Calculated properties

compound	symmetry	method	calculated band gap [eV]
Ti3Sn7O20	Amm2	HSE06	3.28
BaGdFe4O7	P21	r2SCAN+U	1.44
tetragonal Ca4Te3S	No. 123	DD-r2SCANH with spin-orbit coupling	2.53
rhombohedral ThGdAs2	No. 166	r²SCAN	0.00